DFT results

According to PBEsol, In₅AlP₆ in P3m1, No. 156 has a transverse sound velocity vt of the polycrystalline aggregate of 2.740 km s⁻¹ and a Debye temperature from elastic wave velocities of 313.4 K.